First-principles data

When Pt2SnSb2Te in P21 (temperature: 300) is calculated with r2SCAN+rVV10 (remark: without scattering by electrons), the r2SCAN-BTE phonon thermal conductivity at 300 K, maximised over all directions is 12.71 W/mK, the average lattice thermal conductivity κ_L at 300 K without isotope scattering (Boltzmann transport equation, r2SCAN) is 12.63 W/mK, the κ_L along a at 300 K (BTE, r2SCAN) is 12.35 W/mK, the κ_L along b at 300 K (r2SCAN, phonon BTE) is 12.71 W/mK and the r2SCAN BTE lattice thermal conductivity along c at 300 K is 12.15 W/mK.
We ran DFT (r2SCAN) on SnInAuTe4 in I-4 (temperature: 300) and found that its r2SCAN-BTE phonon thermal conductivity at 300 K, maximised over all directions is 0.86 W/mK, its average lattice thermal conductivity κ_L at 300 K without isotope scattering (Boltzmann transport equation, r2SCAN) is 0.81 W/mK, its Γ_4ph/Γ_total of heat-carrying phonons at 300 K (r2SCAN, BTE) is 19.8 %, its MFP below which phonons contribute 50% of κ_lat at 300 K (r²SCAN, BTE) is 45.1 nm, its κ_L along a at 300 K (BTE, r2SCAN) is 0.86 W/mK and its κ_L along b at 300 K (r2SCAN, phonon BTE) is 0.86 W/mK.